Compound  Space group  Case  Method  Remark  Result
Ni2Pd4Ge3  Amm2  biaxially strained by -2% in the (001) plane  r²SCAN  -  unit cell dimension a 3.107 Å; b-axis length 11.62 Å; c lattice constant 6.949 Å; density ρ 10.07 g/cm^3; mean NN distance 2.462 Å; minimum first-shell distance around Ni 2.536 Å
TiBrI2  Ama2  uniaxial ε_[010] = +3%, ε_⊥ = 0  M06-SX  -  maximum spin magnetic moment on a single atom 0.955 μ_B
Lu2N  P63mc  -  rSCAN  -  mean density of states in a window of roughly ±0.2 eV centred on E_F 0.632 states/eV per atom
VNbCo6  P-6m2  -  r²SCAN  -  enthalpy of formation 0.02 eV per atom
C6H8As2  P21/c  under 2 GPa  r²SCAN  -  conduction-band effective mass 0.38 m_0
KrF3  P21/c  -  PET-MAD-S 1.6+D3(BJ) (machine-learned potential)  doubtful: it relaxed to a cell whose proportions differ from the given one's by over 8%  atomic volume 17.2 A^3/atom
NaBrF2  R-3m  under 15 GPa  SCAN+rVV10  -  conduction-band effective mass 0.72 m_0
ordered Ta1.5Nb0.5O5  Cm  -  GGA-PBEsol  -  atomic volume 13.8 A^3/atom